At the r2SCAN+rVV10 level, Co substituting for Ir (site 2 of 2) in TaIr (space group Pmma) (1 in 12) shows a substitutional energy of 1.4 eV.

According to HISS, N substituting for Se in 2H-NbSe2 (space group P63/mmc) (1 in 16) (remark: doubtful: the cells may differ in a second way, such as a distortion that only some of them made, so their differences needn't come from the stated change) has an average DOS within approximately ±0.4 eV of the Fermi level of 0.515 states/eV per atom.

At the PET-OMat-S (machine-learned potential) level, Zr₂Sc₁₆As₆P₉S₃ (space group P1̄) (middle pair) shows a pairwise interaction energy ΔE_int (positive = repulsive) of -0.006 eV.

At the PBEsol level, monoclinic CaGe₂O₅ shows a theoretical largest spacing between adjacent energy levels near the Fermi level of 2.720 eV and a theoretical highest occupied to lowest unoccupied eigenvalue gap of 2.720 eV.

At the WC level, a neutral Pt vacancy (site 3 of 3) in RhPt5In2 (space group Pbam) (32-atom cell) shows an average DOS within approximately ±0.4 eV of the Fermi level of 0.814 states/eV per atom.

According to r2SCAN, ordered Rb₀.₅K₀.₅PbSb (space group Cm) has a mean atomic volume of 40 Å^3/atom.

According to r2SCAN, the (100) surface of Pd3Au3Cu2 (space group Immm) (7.8 Å film) has a vacuum work function of 5.1 eV.

According to PBEsol, a P dopant on a Se site in MgAl₂Se₄ (space group P4̄2m) (1 in 16) has a substitutional energy of 2.0 eV.

At the PBEsol level, Co₅Rh₂Ni (space group Cm) shows a magnetic moment per atom of 1.3 μ_B/atom.

According to WC, a WIr₃(111) slab (space group Pm3̄m) (8.9 Å film) has a theoretical band-gap energy of 0.0 eV.

According to r2SCAN, a SrBiO₃(112̄0) slab (space group R3̄) (6.1 Å film) has a surface energy σ of 0.7 J m-2.

According to HSE06, Ca₂LaFeO₆ (space group R3̄) (remark: not the ground state) has a theoretical largest spacing between adjacent energy levels near the Fermi level of 2.351 eV, a theoretical highest occupied to lowest unoccupied eigenvalue gap of 2.351 eV and a highest spin moment of any atom of 2.867 μB.

At the HSE06 level, a CoAgCu₂(112̄0) slab (space group R3m) (5.2 Å film) shows a vacuum work function of 4.1 eV.

At the r2SCAN+SOC level, the (010) surface of Ag2GeTe3 (space group Imm2) (13.1 Å film) shows an average DOS within approximately ±0.2 eV of the Fermi level of 0.222 states/eV per atom.

At the HSE06 level, a Co₄Ni₅(100) slab (space group I4/mmm) (11.0 Å film) (remark: doubtful) shows a vacuum work function of 4.3 eV.

According to HSE12s, an YIr₂O₆(112̄0) slab (space group P3̄1m) (5.2 Å film) (remark: not the ground state; doubtful: this k-mesh is coarse for a metal) has a CBM depth below vacuum of 5.5 eV.